Simulation summary

[DFT-PBEsol] trigonal ordered Cd0.25Zn0.75Se0.75Te0.25 [No. 156], uniaxial [11-20] strain of -0.75% (remark: without LO-TO splitting): ω_max(Γ) = 222 1/cm
[MACE-MPA-0 (machine-learned potential)] tetragonal HfTa2Ru3 [No. 123] (remark: doubtful: the cell is unstable against strain in DFT): incompressibility = 194 GPa
[SevenNet-0 (machine-learned potential)] AlFeO3 [Amm2] (remark: not the ground state): wavenumber of the lowest-lying optical phonon at the Brillouin zone centre (negative if imaginary) = 179.2 1/cm
[DFT (LDA)] trigonal Ta2CB [No. 164]: mean atomic volume = 12.0 Å³ per atom
[DFT-PBEsol] tetragonal Ag3Zn [No. 139]: phonon-limited in-plane resistivity ρ_ab at 300 K = 3.865 μΩ cm, c-axis electron-phonon resistivity at 300 K = 3.978 μΩ cm, electron-phonon mass enhancement parameter λ = 0.264, conduction-electron mean free path at 300 K = 21.71 nm
[DFT-r2SCAN] Sr2TlTaO6 [Fm-3m]: a-axis length = 8.311 Å, mass per unit volume = 7.597 g/cm³, average nearest-neighbor distance = 2.184 Å, mean interatomic distance between strontium and its 12 nearest neighbouring atoms = 2.940 Å
[DFT-HSE06] monoclinic YIn2ScN4 [No. 6]: wavenumber of the lowest-lying optical phonon at the Brillouin zone centre (negative if imaginary) = 91.26 1/cm
[DFT-PBEsol] orthorhombic NiSi2P3 [No. 44]: density of states within about 0.2 eV of the Fermi energy = 0.234 states/eV per atom, direction-averaged ω_p = 2.735 eV, directionally averaged resistivity–mean free path product = 32.48 10⁻¹⁶ Ω m²
[DFT-r2SCAN] monoclinic PNO [No. 9], (001) in-plane biaxial strain of +3%: total energy per atom referenced to zero strain = 4.940 meV per atom, average in-plane normal stress (+ tensile, − compressive) = 2.490 GPa
[DFT-r2SCAN] MgPb2SnSe3S [Pm]: mean interatomic distance between sulfur and its 6 nearest neighbouring atoms = 2.939 Å, mean interatomic distance between selenium and its 6 nearest neighbouring atoms = 3.003 Å
[DFT-PBEsol] monoclinic TaTi3CN [No. 8]: ΔE_f = -1.00 eV per atom
[DFT-PBEsol] trigonal SrMgCu2Si2 [No. 164]: ΔE_f = -0.32 eV per atom
[DFT-r2SCAN] tetragonal ordered SrMg0.5Zn0.5 [No. 99]: mass per unit volume = 3.258 g/cm³, average nearest-neighbor distance = 3.250 Å, a-axis length = 3.793 Å, c-axis length = 9.383 Å, average of the 4 shortest interatomic distances from the Zn site = 2.982 Å
[DFT-PBEsol] orthorhombic AgCu2AsS4 [No. 31]: mean atomic volume = 18.9 Å³ per atom
[DFT-PBEsol] trigonal ScTiN [No. 156]: wavenumber of the lowest-lying optical phonon at the Brillouin zone centre (negative if imaginary) = 228.7 1/cm
[DFT-HSE06] SrMg2PAs [I4mm]: calculated minimum direct band gap = 1.841 eV